rhombohedral Cu3K2RbAs2 [#166] was studied in r²SCAN, where its ΔE_f equals -0.40 eV per atom.